gaseous Ga(C5Me5)Me, name: methyl(pentamethylcyclopentadienyl)gallium by PBE0-D3(BJ)//ωB97X-D3(BJ) (remark: not checked against measurements) -> first vertical ionization energy 5.85 eV, adiabatic IE 4.82 eV, electron affinity at the fixed neutral geometry 0.50 eV, adiabatic electron affinity including structural rearrangement of the anion 1.37 eV, vertical photodetachment energy of the anion in its rearranged form 2.07 eV
Ge-doped m-ZrO2 (P21/c), 9.38 cat% Ge, stress-free, one quasi-random Zr29Ge3O64 cell by HSE06 (remark: not checked against measurements) -> calculated band gap (counting any defect levels) 5.40 eV
amorphous InGaZnO4, Ga atom (bonded to 4 O; 3.65 Å from the defect) at an O vacancy (charge +2; the missing O was bonded to 2 In and 1 Zn; nearest metals Zn at 2.0 Å, In at 2.1 Å, In at 2.3 Å, Zn at 2.7 Å and Zn at 3.1 Å) by HSE06 on r2SCAN geometries (remark: such values missed their lab check; a learned potential made the glass) -> ⁷¹Ga quadrupolar coupling constant C_Q -17.6 MHz
a free-standing (101) film of 6 cation layers cut from tetragonal (P42/nmc) Hf0.5Zr0.5O2, indexed on a 3.6 × 3.6 × 5.2 Å cell, Hf and Zr in alternate planes, bare, doped with 1 Ti for Hf per 45 Å² cell, dopants in the outermost cation layer by r2SCAN on r2SCAN+rVV10 geometries (remark: not checked against measurements; the doped film is only metastable) -> dissolution energy of rutile TiO2 with displaced host cations forming monoclinic HfO2 0.093 eV per Ti, doping-induced change in the vacuum level difference (dopant-side surface minus opposite surface) -0.20 eV
α-quartz germania (P3_121, no. 152), B at the Ge position by DD-RSH-CAM (remark: this method missed its lab check on levels) -> zero-phonon line for electron capture in charge state 0 4.40 eV, relaxation energy for electron capture in charge state 0 2.43 eV, average phonon energy for electron capture in charge state 0 55 meV, lower limit of the Huang-Rhys parameter for electron capture at q = 0 44.5, configuration-coordinate crossing-point barrier for electron capture by the 0 charge state 0.40 eV, emission peak energy for radiative electron capture in charge state 0 1.97 eV
gas-phase EI fragmentation pathway SiOF2 + e⁻ → SiOF + F⁺ + 2e⁻ by B2GP-PLYP-D3(BJ)//ωB97X-D3(BJ) (remark: not checked against measurements) -> thermodynamic energy threshold E_thr at 0 K 23.50 eV
bare TiN(100) slab, reaction SiMe(NMe2)3 → C7H20N3Si* + H* (by C-H scission, on the surface's metal atoms; SiMe(NMe2)3 = tris(dimethylamino)(methyl)silane), 1.16 nm² cell by r2SCAN+rVV10 (remark: this method missed its lab check on barriers) -> activation energy from the adsorbed state 1.67 eV, ΔE‡ relative to the separated reactants 0.36 eV
α-aluminum oxide, Sb at the Al position, charge -2, atom: O with 3 Al at 1.81 to 1.91 Å, 1 Sb at 2.10 Å and 1 O at 2.30 Å, 2.1 Å from the defect by HSE06 ΔSCF on r2SCAN geometries (remark: such values missed their lab check) -> change in oxygen 1s binding energy from its perfect-crystal value -1.42 eV
CH3/C54-TiSi2(131) (Si/Ti-terminated, axis convention a < b < c) by rev-vdW-DF2 (remark: this method missed its lab check on binding energies) -> adsorption free energy in the harmonic approximation at 200 °C and 10 Pa -1.07 eV, adsorption free energy in the harmonic approximation at 300 °C and 10 Pa -0.82 eV, adsorption free energy in the harmonic approximation at 400 °C and 10 Pa -0.58 eV
HI(ads) on θ-CuAl2(001) (Al-term., 13.7 O/nm² preadsorbed), 1.46 nm² cell by RPBE//rev-vdW-DF2 (remark: the same calculation in rev-vdW-DF2 missed its lab check on clean surfaces; the surface itself rearranges; the layer rearranges into a lower form than its reference; an adsorbed state may be short-lived; the layer has a lower arrangement that the search missed; may include a further rebuilding of the surface) -> E_ad (negative = bound) 0.81 eV
β-Si3N4 (P63/m), vacancy of N, on the N site with 3 Si neighbours at a mean 1.74 Å, net spin 1 μB at charge 0 and 0 μB at charge -1, in a metastable form at charge 0 by HSE06 + one-dimensional multiphonon theory (remark: from an extrapolated curve; other routes probably dominate; such values missed their lab check badly, and real capture can be far faster) -> direct multiphonon electron capture cross-section at room temperature, charge state 0 2.2e-23 cm², direct multiphonon electron capture cross-section at 150 K, charge state 0 9.3e-24 cm², direct multiphonon electron capture cross-section at 450 K, charge state 0 8.4e-23 cm², electron capture coefficient C_n at room temperature by direct multiphonon capture, initial charge state 0 3e-16 cm³/s, thermal activation energy of σ_n near 300 K, electron capture at q = 0 0.06 eV
gas-phase dissociative ionization e⁻ + InMeF → InMe + F⁺ + 2 e⁻ by PBE0-D3(BJ)//ωB97X-D3(BJ) (remark: not checked against measurements) -> thermodynamic energy threshold E_thr at 0 K 21.05 eV
gas-phase reaction MoOF4 + SiH(NH2)3 → MoH(OSi(NH2)3)F4, second reactant: a molecular model of a hydride on nitride; surface modeled: silicon nitride by ωB97X-V (remark: the new group bends back onto the metal, which a surface may not allow) -> r(Si···H) in the product (cleaved bond) 4.22 Å, product Mayer bond order for the broken silicon–hydrogen bond 0.00, r(Mo–H) for the bond formed in the product 1.64 Å, Mayer bond index for the Mo-H bond formed in the product 0.92, r(Si–O) for the bond formed in the product 1.66 Å, Mayer bond index for the Si-O bond formed in the product 1.06
wurtzite gallium(III) nitride (P6_3mc, no. 186), Cl at the N position, in its lowest form at each charge by r²SCAN (remark: not checked against measurements) -> relaxation volume in charge state +2 with the Fermi level at the valence band maximum 15.0 Å3, trace of the relaxation volume tensor for q = +2, E_F at the CBM 26.5 Å3, rate of change of the formation energy with equibiaxial tensile strain in (001), charge +2, Fermi level at the top of the valence band -344 meV/%, dE^f/dε under [100] uniaxial tension, charge state +2, E_F = E_V -116 meV/%
Si0.5Ge0.5(100)-2×1 capped with one H per dimer atom, etch step H(g) → H (on its neighbour Ge), with the surface's Ge-Ge parted (the first reaction of H• near the Ge-Ge back bond of (*Ge)2GeH2; once the site has reacted with 1 H2), 1.22 nm² cell by RPBE//r2SCAN+rVV10 (remark: not checked against measurements; one random arrangement of the alloy) -> energy change from the separated reactants to the product -0.81 eV
Mo/N-terminated β-Mo2N(001) with adsorbed Mo(CO)4 by optB88-vdW//rev-vdW-DF2 (remark: the same calculation in rev-vdW-DF2 missed its lab check; a bond is so stretched that an adsorbate may be little more than its pieces; a ligand is bound by another atom than usual) -> formation energy w.r.t. Mo(s) + CH4(g) + H2O(g) + H2(g) 4.49 eV